DFT results

When Al (aluminum) in Fm-3m (tensile axis ∥ [221], all other σij = 0) is calculated with r2SCAN, the lowest vibrational frequency of a small supercell strained 10% in tension (rigid translations removed, imaginary shown as negative) is 1.10 THz.
When Ir in Fm-3m (in hydrostatic tension) is calculated with r2SCAN, the min. phonon freq. (6% avg. linear strain, small-supercell q-points, excl. Γ acoustic modes, imaginary if < 0) is 1.17 THz.